First-principles data

We ran ωB97X-D3(BJ) on the ligand-exchange pathway from Nb(CH$_{3}$)Cl$_{4}$ + Al(CH$_{3}$)$_{3}$ to Nb(CH$_{3}$)$_{2}$Cl$_{3}$ + Al(CH$_{3}$)$_{2}$Cl in the gas phase and found that its interatomic distance R(Nb-C) of the newly created bond in the first product is 2.13 Å, its Mayer bond order of the first product's new niobium–carbon bond is 1.14, its q$_{Hirshfeld}$(Nb) in product 1 is 0.77 e, its length of the newly formed Al–Cl bond in the second product is 2.11 Å, its MBO of the newly formed Al–Cl bond in product 2 is 1.14 and its net charge on Al in the second product from Hirshfeld population analysis is 0.58 e. We ran ωB97X-D3(BJ) on the transition state of the gas-phase silylation Nb(CH3)3Cl2 + Si2H6 → Nb(SiH3)(CH3)2Cl2 + SiH3CH3 (singlet path) and found that its Nb-C distance (breaking bond) is 2.40 Å, its bond order (Mayer) of the Nb–C bond undergoing cleavage is 0.66, its Si···Si distance (breaking bond) is 2.38 Å, its MBO(Si–Si) for the bond being broken is 0.74, its length of the forming Nb–Si bond is 2.85 Å and its BO_Mayer(Nb–Si) of the forming bond is 0.33.